{"formula": "Hf5Ge3C", "sg": "P6_3/mcm", "xc": "PBEsol, quasi-harmonic to first order", "mean linear thermal expansion at 300 K by PBEsol [10⁻⁶/K]": 7.8, "mean linear thermal expansion from 300 to 1000 K by PBEsol [10⁻⁶/K]": 8.2, "mean Grüneisen parameter at 300 K by PBEsol": 1.56, "thermal pressure coefficient at 300 K by PBEsol [MPa/K]": 3.57}
{"formula": "Ca2PdH4", "sg": "I4/mmm", "xc": "DFT (PBEsol)", "magnetic moment [μB per atom]": 0.00}
{"formula": "Zr3Ta2Ir3N", "sg": "P6_3/mcm", "xc": "DFT (r2SCAN)", "volume [Å³ per atom]": 16.4}
{"formula": "ordered Ta0.5Nb0.5S3", "sg": "Pm", "xc": "DFT (PBE)", "magnetic moment [μB per atom]": 0.00}
{"formula": "LiCu2Al", "sg": "Fm-3m", "xc": "r2SCAN+rVV10", "volume [Å³ per atom]": 12.3}
{"formula": "MgMoO4", "sg": "I41/amd", "xc": "DFT (r2SCAN)", "remark": "without LO-TO splitting", "highest zone-center phonon [cm⁻¹]": 964}
{"formula": "cubic CsSnBr3", "sg": "Pm-3m", "xc": "evGW0 from r2SCAN", "least direct gap by evGW0 [eV]": 1.27}
{"formula": "Nb2MoSn", "sg": "P42/mmc", "xc": "DFT (r2SCAN)", "volume [Å³ per atom]": 17.8}
{"formula": "ordered K0.5Na1.5Pb2O3", "sg": "R3", "xc": "HSE06 with spin-orbit coupling", "Rashba coefficient of the valence edge in HSE06 [eV Å]": 0.36, "overall share of the conduction edge's spins on one axis in HSE06 [%]": 46, "excess of the least direct gap over the band gap with spin-orbit coupling in HSE06 [eV]": 0.01, "overall share of the valence edge's spins on one axis in HSE06 [%]": 33, "valley splitting of the valence edge in HSE06 [meV]": 0.000}
{"formula": "SrNdON", "sg": "P4/mmm", "xc": "hybrid DFT (HSE06)", "remark": "4f levels left out", "calculated least direct gap [eV]": 1.08}
{"formula": "KCdAs", "sg": "P4/nmm", "case": "start: r²SCAN", "xc": "GW (G0W0@r2SCAN)", "calculated band gap [eV]": 1.03}
{"formula": "Sr3W2O9", "sg": "C2/c", "xc": "DD-r2SCANH with spin-orbit coupling", "excess of the least direct gap over the band gap by DD-r2SCANH [eV]": 0.01}
{"formula": "CdHfCl6", "sg": "P-31c", "xc": "HSE06+D3", "volume [Å³ per atom]": 26.2}
{"formula": "ErSc3O6", "sg": "Ibca", "xc": "DFT (PBEsol)", "electronic permittivity": 4.50, "lowest optical vibration at Γ [cm⁻¹]": 105, "highest vibration at Γ, with the longitudinal shift [cm⁻¹]": 685, "mean frequency of the polar vibrations [cm⁻¹]": 312}
{"formula": "ZrTi3As2", "sg": "I4/mmm", "xc": "DFT (PBEsol)", "volume [Å³ per atom]": 16.4}
{"formula": "SbAsO4", "sg": "P2_1/m", "xc": "rev-vdW-DF2", "density [g/cm³]": 4.81, "energy above competing phases [meV/atom]": 2}
{"formula": "Lu3GaO6", "sg": "Cmc2_1", "xc": "DFT (r2SCAN)", "hole mass in the heaviest direction [mₑ]": 27.11, "holes' distance to the next band at their edge [eV]": 0.10, "electrons' least distance to the next band, among the states near their edge [eV]": 1.29, "holes' least distance to the next band, among the states near their edge [eV]": 0.00, "distance from the electrons' edge to the other spin's [eV]": 0.00, "distance from the holes' edge to the other spin's [eV]": 0.00}
{"formula": "NiCuAl2Si2", "sg": "R3m", "xc": "DFT (r2SCAN)", "density [g/cm³]": 4.56, "energy above competing phases [meV/atom]": 0, "cohesive energy [eV/atom]": 4.52, "states at Fermi level [per eV per atom]": 0.17}
{"formula": "W2ReAlSi5", "sg": "I4mm", "xc": "DFT (r2SCAN)", "volume [Å³ per atom]": 13.4}
{"formula": "TiP2O6F2", "sg": "P-3m1", "xc": "vdW-DF3-opt2", "magnetic moment [μB per atom]": 0.00}
{"formula": "TlAs4O6(N3)", "sg": "P6/mmm", "xc": "r2SCAN+rVV10", "calculated least direct gap [eV]": 3.67}
{"formula": "ScSI", "sg": "Pmmn", "xc": "r2SCAN+rVV10", "electron effective mass [electron masses]": 1.99}
{"formula": "AgHgSbI6", "sg": "R3", "xc": "hybrid DFT (HSE06)", "calculated least direct gap [eV]": 2.30}
{"formula": "RbIrS2", "sg": "R-3m", "case": "temperature: 300", "xc": "DFT (r2SCAN)", "lattice thermal conductivity in its best direction at 300 K by the Boltzmann equation in r2SCAN [W/(m K)]": 14.32, "lattice thermal conductivity in r2SCAN at 300 K in the worst direction [W/(m K)]": 3.70, "ratio of the lattice thermal conductivity in r2SCAN at 300 K in the best direction to that in the worst": 3.9, "mean lattice thermal conductivity with one isotope of each element at 300 K by the Boltzmann equation in r2SCAN [W/(m K)]": 10.99, "mean width of the phonons, as a share of their frequency, in r2SCAN at 300 K [%]": 0.8, "share of the lattice thermal conductivity that is tunnelling between modes at 300 K by the Boltzmann equation in r2SCAN [%]": 1}